First-principles data

Within PBE, a two-dimensional structure of W2MoReS8 is found to have a workfunction of 4.0 eV.

Within PBEsol, a (100)-oriented surface of TiTaCo2Si2 (space group Pmn21) (7.3-Å-thick slab) is found to have a workfunction of 4.6 eV.